TiCuNiAl (space group F-43m); EAM (force field); ΔE_mix vs. Fm-3m TiCu2Al and Fm-3m TiNi2Al: 0.883 meV atom⁻¹